First-principles data

compound & functional & remark & thermodynamic threshold (T = 0 K) [eV] \\
\hline
gas-phase ion-pair formation e⁻ + AlMe(iPr) → Al(iPr)⁺ + CH3⁻ + e⁻ & CCSD(T)//ωB97X-D3(BJ) & not checked against measurements & 9.12 \\
the gas-phase dissociative electron attachment e⁻ + SnFCl3 → SnFCl2 + Cl⁻ & r2SCAN-D4//ωB97X-D3(BJ) & not checked against measurements & -0.09 \\